formula & space group & system & theory & remark & result & observed \\
\hline
monoclinic ordered Al$_{0.5}$In$_{0.25}$Ga$_{0.25}$Te$_{0.5}$Se$_{0.5}$ & C2 & - & PBEsol & - & formation energy from the elements -0.3 eV/atom & - \\
trigonal Pb$_3$Si$_2$C$_3$ & P3m1 & - & rev-vdW-DF2 & - & average volume per atom 18 Å^3/atom & - \\
cubic Li$_3$NbS$_4$ & P$\bar{4}$3m & As substituting for S (As$_{\mathrm{S}}$), As doping level: 6.25% & PBEsol & - & calculated widest gap in the density of states around E$_F$ 1.901 eV; calculated highest occupied to lowest unoccupied eigenvalue gap 0.000 eV & - \\
titanium dioxide (anatase) & - & (100) face, 5.7 Å slab & Buckingham (force field) & - & surface formation energy 1.6 J/m² & TiO2 (anatase, I41/amd): mean surface energy = 0.7 J/m² \\
rocksalt indium nitride & - & Sb substituting for In (Sb$_{\mathrm{In}}$), 1/16 substitution & optB88-vdW & doubtful: it includes the strain energy of another functional's geometry & substitutional energy 1.4 eV & - \\
SnSi2 & I-4m2 & (100) surface, 8.3 Å film, hydrogen-capped & LDA & - & ionisation energy 4.6 eV & - \\
Ga2AlPAs2 & I-4m2 & neutral Al vacancy, 30-atom cell, from the pure elements & PBEsol+D3 & - & formation energy E$_f$ 3.7 eV & - \\
nickel (Ni) & - & - & r2SCAN & - & magnetization M 0.7 Bohr magnetons per atom & saturation moment per atom = 0.606 μB (fcc, 0 K) \\
rhombohedral ordered ZnS$_{0.5}$Se$_{0.5}$ & R3m & neutral Zn vacancy (V$_{\mathrm{Zn}}$) (next to 1 S and 3 Se), 28-atom cell, μ$_i$ = μ$_i$(pure element) & PBE & - & formation energy E$_f$ 3.3 eV & - \\
orthorhombic ordered Mg$_{0.2}$Cd$_{0.8}$Te & Imm2 & - & MACE-MPA-0 (machine-learned potential) & - & average volume per atom 36 Å^3/atom & - \\
orthorhombic sodium selenate (Na$_2$SeO$_4$) & Fddd & - & PBE & - & CBM effective mass 0.55 m_e & - \\
boron nitride (BN) & - & 2D sheet & WC & - & CBM depth below vacuum 1.2 eV & - \\
hexagonal CaCuP(11$\bar{2}$0) & P6$_3$/mmc & 4.0 Å slab & PBEsol & - & CBM depth below vacuum 2.9 eV & - \\
cubic AgSe(110) & F$\bar{4}$3m & 14.8 Å slab & revPBE+D3(BJ) & - & density of states within about 0.2 eV of the Fermi energy 0.975 states/eV per atom & - \\
trigonal Ta$_2$ZnS$_4$ & P$\bar{3}$m1 & 2D sheet, 2L & PBE+D3(BJ) & doubtful & density of states within about 0.2 eV of the Fermi energy 0.106 states/eV per atom & - \\
C54 titanium digermanide(001) & - & 6.6 Å slab & LDA & - & density of states within about 0.2 eV of the Fermi energy 1.080 states/eV per atom & - \\